1. Hf4B2GeZn [P-6m2, no. 187], fixed Hf4C2GeZn cell: HSE06 DOS within ~0.2 eV of E_F 0.387 states/eV per atom
2. Ru4Pd5 [I4/mmm]: LDA DOS within ~0.2 eV of E_F 1.407 states/eV per atom